First-principles data

r2SCAN run on RbKAu2 [Amm2] finished: volume per atom = 34.3 A^3/atom
HSE03 run on CaBi2O4 [C2/m], (001) surface, 18.3 Å film finished: theoretical band gap = 2.91 eV